Computed values

- TiNi<sub>3</sub> (P2<sub>1</sub>/m): PET-OMat-S (machine-learned potential) lowest zone-center optical phonon frequency (negative if imaginary) 101.5 cm^-1
- Ba3As2S8 (P-3m1), +0.75% biaxial strain in the (0001) plane: DFT-PBEsol (remark: doubtful) hole effective mass (harmonic mean over directions) 0.680 mₑ
- CoInCu<sub>4</sub> (Pm): DFT-PBEsol density of states N(E) averaged over approximately E<sub>F</sub> ± 0.2 eV 0.628 states/eV per atom, degree of spin polarisation around E<sub>F</sub> -43.33 %, maximum local spin moment 1.263 Bohr magnetons
- Au<sub>3</sub>Ag<sub>4</sub> (Immm), [100] axis strained uniaxially by +2.25%: DFT-PBEsol calculated bandgap 0.00 eV